{"compound": "hexagonal Ta₄GaGeC₂", "space_group": "P6̄m2", "system": "vanadium atom occupying a Ta lattice site (site 2 of 2), 1-in-16 replacement", "method": "mTASK", "electronic DOS in a window of about ±0.4 eV centered on the Fermi energy [states/eV per atom]": 0.356}
{"compound": "tetragonal Mg₅Pd₄Ni", "space_group": "P4/mmm", "method": "v2-sregTM", "electronic DOS in a window of about ±0.4 eV centered on the Fermi energy [states/eV per atom]": 0.350}
{"compound": "monoclinic Rh₂Ni₅Al₇", "space_group": "P2/m", "system": "neutral Al vacancy (site 2 of 4), periodic cell with 28 atoms", "method": "r2SCAN meta-GGA", "electronic DOS in a window of about ±0.4 eV centered on the Fermi energy [states/eV per atom]": 0.456}
{"compound": "tetragonal Hf₂TaRu", "space_group": "P4/mmm", "system": "Sc atom occupying a Hf lattice site, 1-in-16 replacement", "method": "mBEEF", "electronic DOS in a window of about ±0.4 eV centered on the Fermi energy [states/eV per atom]": 0.835}
{"compound": "orthorhombic ZrPd₈", "space_group": "Immm", "method": "HSE06 hybrid DFT", "electronic DOS in a window of about ±0.4 eV centered on the Fermi energy [states/eV per atom]": 0.587}
{"compound": "hexagonal Hf₄C₂SbTe", "space_group": "P6̄m2", "method": "HSE06 hybrid DFT", "electronic DOS in a window of about ±0.4 eV centered on the Fermi energy [states/eV per atom]": 0.249}
{"compound": "monoclinic NiAu₂Ag₃Pd₆In₃", "space_group": "Cm", "method": "DFT (PBEsol)", "remark": "doubtful", "electronic DOS in a window of about ±0.4 eV centered on the Fermi energy [states/eV per atom]": 0.792, "spin polarization ratio near the Fermi energy [%]": -15.07, "maximum site-projected spin moment [μB]": 0.330, "E_mix (ref. AuAgPd₂In and NiAgPd₂In, both R3m) [meV per atom]": 5.430}
{"compound": "Sc3PdO", "space_group": "Cmcm", "method": "vdW-DF2", "electronic DOS in a window of about ±0.4 eV centered on the Fermi energy [states/eV per atom]": 0.837}
{"compound": "tetragonal PtAl₄Si", "space_group": "P4/mmm", "method": "BLYP", "electronic DOS in a window of about ±0.4 eV centered on the Fermi energy [states/eV per atom]": 0.303}
{"compound": "rhombohedral Mn₄CrSe₈", "space_group": "R3̄m", "method": "DFT-LDA", "electronic DOS in a window of about ±0.4 eV centered on the Fermi energy [states/eV per atom]": 0.493, "spin polarization ratio near the Fermi energy [%]": 27.67, "maximum site-projected spin moment [μB]": 4.413}
{"compound": "tetragonal CaCuAl", "space_group": "I4/mmm", "system": "neutral Al self-interstitial, periodic cell with 30 atoms", "method": "HSE06 hybrid DFT", "electronic DOS in a window of about ±0.4 eV centered on the Fermi energy [states/eV per atom]": 0.267}
{"compound": "monoclinic Mn₂FeNi₂", "space_group": "C2/m", "method": "BEEF-vdW", "electronic DOS in a window of about ±0.4 eV centered on the Fermi energy [states/eV per atom]": 1.298, "spin polarization ratio near the Fermi energy [%]": -14.65, "maximum site-projected spin moment [μB]": 2.468}
{"compound": "monoclinic Y₆AsSe₅", "space_group": "C2/m", "system": "neutral interstitial O, periodic cell with 36 atoms", "method": "HSE06 hybrid DFT", "electronic DOS in a window of about ±0.4 eV centered on the Fermi energy [states/eV per atom]": 0.333}
{"compound": "LaPd6Bi", "space_group": "P4/mmm", "system": "Au substituting for Pd (next to 4 La and 8 Pd), 1 in 24", "method": "vdW-DF3-opt2", "electronic DOS in a window of about ±0.4 eV centered on the Fermi energy [states/eV per atom]": 0.364}
{"compound": "TiCu2Al", "space_group": "P63/mmc", "method": "HSE03", "electronic DOS in a window of about ±0.4 eV centered on the Fermi energy [states/eV per atom]": 0.354}
{"compound": "LaAg2Sn2", "space_group": "I4/mmm", "system": "neutral Sn vacancy, 25-atom cell", "method": "DFT-LDA", "electronic DOS in a window of about ±0.4 eV centered on the Fermi energy [states/eV per atom]": 0.383}